Calculated properties

Ni(CH₃N(CH₃)CH₂CHN(CH₃)CH₃)* on Al/Ni-terminated NiAl(110) was studied in rev-vdW-DF2, where its minimum Ni-Ni bond length between adsorbate and surface equals 2.28 angstrom, its shortest adsorbate-to-substrate Ni–Al bond distance equals 2.41 angstrom, its shortest adsorbate-to-substrate N–Al bond distance equals 2.29 angstrom, its Ni–N bond length in the adsorbate equals 1.98 angstrom, its longest carbon-nitrogen bond length in the adsorbate equals 1.49 angstrom and its Ni–C bond length in the adsorbate equals 1.90 angstrom.